First-principles data

WMoN2 in P-3m1, +1% biaxial strain in the (0001) plane; rSCAN; DOS within ~0.2 eV of E<sub>F</sub>: 0.424 states/eV per atom; average v<sub>F</sub>: 7.522 10⁵ m/s
monoclinic Ga<sub>3</sub>PAsSb in Cm; PBE+D3(BJ); formation enthalpy: -0.22 eV per atom